First-principles data

Q: What does SevenNet-0 (machine-learned potential) give for C substituting for Si (site 7 of 7) in Sn3Ge2Si7 (P3m1) (1 in 21)?
A: The energy of substitution is 1.65 eV.

Q: What does r2SCAN-L give for ScCa2SbO6 (Fm-3m, no. 225)?
A: The volume is 12.7 Å³/atom.

Task: estimate the HSE06 hybrid DFT result for the (010) surface of Mg3Ga2Al (Ibam) (21.3 Å film) (remark: doubtful).
Answer: DOS within ~0.2 eV of EF 0.269 states/eV per atom

Q: What does WC give for the (110) surface of NbRh5In4 (P4/mmm) (8.6 Å film)?
A: The WF is 4.39 eV.